formula; symmetry; functional; remark; ΔHf [eV per atom]
Au2Cu2NaP4; P-3m1; RPBE; doubtful: it includes the strain energy of another functional's geometry; 0.01